Computed values

When O incorporated on the P sublattice in BP (R3m) (site fraction 1/25) is calculated with r²SCAN, the M_tot per cell is 0.999 μ_B and the highest spin moment of any atom is 0.033 μ_B.

When F substituting for O (next to 1 Hf and 2 Ti) in HfTiO4 (I-4m2) (1 in 20) is calculated with LDA (remark: doubtful), the M_tot per cell is 0.073 μ_B and the highest spin moment of any atom is 0.019 μ_B.

When Pb incorporated on the Ga sublattice in zinc-blende GaP (site fraction 1/16) is calculated with PBE, the M_tot per cell is 0.921 μ_B and the highest spin moment of any atom is 0.103 μ_B.

We ran LDA on a neutral W-on-Hf antisite in HfO5W (Pmc21) (28-atom simulation cell) (remark: doubtful: the moment doesn't fit the electron count, so bands are partly filled on this k-mesh) and found that its M_tot per cell is 1.311 μ_B and its highest spin moment of any atom is 0.585 μ_B.

We ran PBE on a neutral Cd vacancy (next to 3 S and 1 Se) in Cd4SSe2Te (P3m1) (32-atom cell) (remark: doubtful) and found that its M_tot per cell is 0.274 μ_B and its highest spin moment of any atom is 0.108 μ_B.

When Ge substituting for Al in ScAlO3 (R3c) (1 in 8) is calculated with LDA, the M_tot per cell is 1 μ_B and the highest spin moment of any atom is 0.538 μ_B.

We ran PBE0 on neutral interstitial Mo in ordered Mo0.5W0.5S2 (P-6m2) ((0001)-oriented, in-plane biaxial strain of -1%, supercell size 24 atoms) (remark: doubtful) and found that its M_tot per cell is 0.500 μ_B and its highest spin moment of any atom is 0.067 μ_B.

We ran r²SCAN on a neutral Cu vacancy in Cu2GaAlO4 (C2/m) (under +2.4% of biaxial strain in the (10-10) plane, 32-atom cell) and found that its M_tot per cell is 1 μ_B and its highest spin moment of any atom is 0.190 μ_B.

We ran WC on Bi incorporated on the Si sublattice (site 2 of 3) in ordered Sn1.5Si1.5N4 (Pm) (site fraction 1/6) (remark: doubtful) and found that its M_tot per cell is 0.500 μ_B and its highest spin moment of any atom is 0.112 μ_B.

We ran PBE on neutral interstitial Rb in LuORbS (R3m) (28-atom simulation cell) and found that its M_tot per cell is 0.926 μ_B and its highest spin moment of any atom is 0.025 μ_B.

When a neutral Al vacancy in LiAlS2 (R3m) (28-atom cell) is calculated with PBEsol, the M_tot per cell is 1 μ_B and the highest spin moment of any atom is 0.253 μ_B.

We ran PBE+D3(BJ) on N incorporated on the O sublattice (site 3 of 3) in O2Si (Ima2) (4.17% N doping) and found that its M_tot per cell is 1 μ_B and its highest spin moment of any atom is 0.287 μ_B.

We ran PBE on N incorporated on the O sublattice (4-fold site) in MoNiO6Sr2 (I4/m) (16.7% N doping) and found that its M_tot per cell is 1 μ_B and its highest spin moment of any atom is 0.872 μ_B.

When I substituting for Se (site 3 of 3) in W2SSe3 (P-6m2) (1 in 18) is calculated with PBE+D3(BJ) (remark: doubtful), the M_tot per cell is 0.190 μ_B and the highest spin moment of any atom is 0.030 μ_B.

We ran HSE06 on a neutral N vacancy (next to 3 Ga and 1 In) in InGaAlN3 (P3m1) (24-atom cell) (remark: doubtful) and found that its M_tot per cell is 0.500 μ_B and its highest spin moment of any atom is 0.064 μ_B.

When Pb incorporated on the Sc sublattice (site 1 of 2) in ordered ScGa0.5Al0.5O3 (R3) (site fraction 1/8) is calculated with AM05, the M_tot per cell is 0.999 μ_B and the highest spin moment of any atom is 0.245 μ_B.

When a neutral O vacancy (site 3 of 3) in ZnV2O6 (C2) (36-atom cell) is calculated with PBE+U, the M_tot per cell is 1.999 μ_B and the highest spin moment of any atom is 0.986 μ_B.

We ran PBEsol on a neutral Ga vacancy (4-fold site) in Ga2CS (R3m) (28-atom cell) (remark: doubtful: the moment doesn't fit the electron count, so bands are partly filled on this k-mesh) and found that its M_tot per cell is 0.777 μ_B and its highest spin moment of any atom is 0.335 μ_B.

We ran PBEsol on Se incorporated on the P sublattice (next to 6 Ba and 3 Li) in BaLiP (P-62m) (16.7% Se doping) (remark: doubtful) and found that its M_tot per cell is 0.295 μ_B and its highest spin moment of any atom is 0.011 μ_B.

We ran r2SCAN+D3(BJ) on Na incorporated on the Ba sublattice in tetragonal BaO2 (site fraction 1/8) and found that its M_tot per cell is 1 μ_B and its highest spin moment of any atom is 0.087 μ_B.

We ran r2SCAN+rVV10 on Cd incorporated on the Al sublattice (6-fold site) in Al3N4Y (C2/m) (site fraction 1/12) (remark: doubtful: the moment doesn't fit the electron count, so bands are partly filled on this k-mesh) and found that its M_tot per cell is 0.881 μ_B and its highest spin moment of any atom is 0.085 μ_B.

We ran PBE on a neutral H vacancy in α-CsHF2 (I4/mcm) (32-atom cell) and found that its M_tot per cell is 1 μ_B and its highest spin moment of any atom is 0.497 μ_B.

We ran PBEsol on P incorporated on the C sublattice (site 6 of 8) in C2SiTi (P3m1) (site fraction 1/24) and found that its M_tot per cell is 1 μ_B and its highest spin moment of any atom is 0.117 μ_B.

We ran PBEsol+D3(BJ) on Hg incorporated on the Ga sublattice in a sheet of GaSe (-1% in-plane biaxial strain, 5.56% Hg doping) (remark: doubtful: the moment doesn't fit the electron count, so bands are partly filled on this k-mesh) and found that its M_tot per cell is 0.790 μ_B and its highest spin moment of any atom is 0.056 μ_B.

We ran RPBE on a neutral missing Si atom (site 2 of 2) in HfO8Si2Sn (I-4m2) (36-atom simulation cell) and found that its M_tot per cell is 4 μ_B and its highest spin moment of any atom is 0.803 μ_B.

We ran mBJ on a neutral missing Al atom (6-fold site) in Al3O6Y (C2/m) (30-atom simulation cell) and found that its M_tot per cell is 3 μ_B and its highest spin moment of any atom is 0.584 μ_B.

When Li incorporated on the Zn sublattice in ordered Mg0.5Zn0.5O (P3m1) (1-in-9 doping, with +0.8% equibiaxial strain parallel to (0001)) is calculated with PBE (remark: doubtful: the moment doesn't fit the electron count, so bands are partly filled on this k-mesh), the M_tot per cell is 0.622 μ_B and the highest spin moment of any atom is 0.056 μ_B.

We ran LAK on a neutral missing N atom (site 1 of 8) in ordered Sn0.5Ge1.5SiN4 (Pm) (28-atom simulation cell) and found that its M_tot per cell is 1 μ_B and its highest spin moment of any atom is 0.205 μ_B.

When Cu incorporated on the Pb sublattice (site 3 of 3) in Pb6S5Se (P-3m1) (5.56% Cu doping) is calculated with LDA (remark: doubtful), the M_tot per cell is 0.001 μ_B and the highest spin moment of any atom is 0.000 μ_B.

When Mn incorporated on the Ti sublattice in Br3Ti (R-3) (25% Mn doping) is calculated with rev-vdW-DF2, the M_tot per cell is 7 μ_B and the highest spin moment of any atom is 4.270 μ_B.

When a neutral interstitial H atom in θ-Al2O3 (30-atom simulation cell) is calculated with PBE, the M_tot per cell is 1 μ_B and the highest spin moment of any atom is 0.241 μ_B.

We ran PBE+U on Ta incorporated on the W sublattice in ordered W0.5Mo0.5O3 (P4cc) (site fraction 1/4) (remark: doubtful) and found that its M_tot per cell is 0.470 μ_B and its highest spin moment of any atom is 0.062 μ_B.